Calculated properties

MACE-MPA-0 (machine-learned potential) gives NaLiZnO2 (P3m1) a cell volume per atom of 11.3 Å³ per atom.